Computed values

Crystal  Symmetry  Case  Functional  Remark  ε_⊥ (normal to the (001) plane) [%]
CoNi2Pd  No. 123  -1% biaxial strain in the (001) plane  DFT (PBEsol)  -  1.300
Nb3MoRu2  No. 123  +2% biaxial strain in the (001) plane  DFT (r2SCAN)  -  -1.537
HfSi5N8  I-4  +3% biaxial strain in the (001) plane  hybrid DFT (HSE06)  -  -3.998
ordered K0.25Rb0.75LiTe  No. 107  -1% biaxial strain in the (001) plane  hybrid DFT (HSE06)  -  0.931
ordered Hf0.5Ti0.5GeO4  No. 82  +0.8% biaxial strain in the (001) plane  DFT (r2SCAN)  -  -0.711
Fe2B  No. 140  +1.2% biaxial strain in the (001) plane  DFT (PBEsol)  -  -0.727
CuAl2-type FeSn2  -  -1.6% biaxial strain in the (001) plane  DFT (PBEsol)  -  0.888
Zr2Ir3CuSi4  P-4m2  +2% biaxial strain in the (001) plane  DFT (r2SCAN)  -  -2.928
Ba2IrO4  No. 139  -2% biaxial strain in the (001) plane  DFT (r2SCAN)  -  1.258
C13H11Br2N2Sb  No. 8  -1% biaxial strain in the (001) plane  DFT (r2SCAN)  doubtful: the cell may not be fully relaxed  1.190
ordered GaP0.4As0.2Sb0.4  No. 119  -1% biaxial strain in the (001) plane  DFT (r2SCAN)  -  0.858
RuCuAl4  P4/mmm  +1.5% biaxial strain in the (001) plane  DFT (r2SCAN)  -  -1.409
D022 NbPd3  I4/mmm  -1.2% biaxial strain in the (001) plane  DFT (r2SCAN)  -  1.311
ZrAl3-type Pd3In  I4/mmm  +0.5% biaxial strain in the (001) plane  DFT (r2SCAN)  -  -0.749
chalcopyrite-type CuPN2  -  -2.4% biaxial strain in the (001) plane  hybrid DFT (HSE06)  -  2.439
Ca3ScAu4  No. 123  -4.5% biaxial strain in the (001) plane  DFT (r2SCAN)  -  5.065
VNi2Al  No. 123  -2% biaxial strain in the (001) plane  DFT (r2SCAN)  -  2.851
TiCoNi2  No. 123  +2% biaxial strain in the (001) plane  DFT (PBEsol)  -  -2.060
Au5Al  P4/mmm  +0.8% biaxial strain in the (001) plane  DFT (r2SCAN)  -  -0.842
Li2MgSiS4  No. 82  -2% biaxial strain in the (001) plane  hybrid DFT (HSE06)  -  2.470
NbCo4Al3  No. 139  +2% biaxial strain in the (001) plane  DFT (r2SCAN)  -  -1.546
scheelite-type NaO4I  I41/a  +1% biaxial strain in the (001) plane  DFT (PBEsol)  -  -0.731
ordered SrZn2Ge0.5Si1.5  No. 115  -1% biaxial strain in the (001) plane  DFT (r2SCAN)  -  0.476
WCo3Si5  I-4m2  -0.8% biaxial strain in the (001) plane  DFT (r2SCAN)  -  0.898